Computed values

r²SCAN run on CaPd₂Cu₃ (P6/mmm), neutral missing Ca atom finished: change in net spin moment caused by a single vacancy = 0.00 μB
r²SCAN run on YbMg₂Bi₂ (P3̄m1), (101̄1) slab finished: r2SCAN E_ads(H₂, molecular) = -0.12 eV
r²SCAN run on Zr₂Ti₃Sn₅O₁₅ (Pmm2) finished: volume per atom = 14 Å³/atom
r²SCAN run on Sc₃ZrON₃ (I4̄3m), spin-unpolarized finished: formation energy = -2.4 eV per atom
the study of doping limits (r²SCAN, against HSE06's band edges) run on NdAlO₃ (R3̄c) finished: depth of the n-type pinning level below the bottom of the conduction band = 0.45 eV, EF − EV at the p-type doping limit = 0.89 eV
learned potential, on a structure that it relaxed and DFT didn't run on BaPt₂Al (Pmmn), (0 0 1) slab finished: adsorption energy of CO predicted by a machine-learned interatomic potential on its own optimized structure, with no DFT optimization = -0.92 eV
r²SCAN run on Hf₂CuN (P6₃/mmc) finished: volume per atom = 15 Å³/atom
r²SCAN+rVV10 run on AgPN₂ (I4̄2d) finished: magnetic moment per atom = 0.0 μB/atom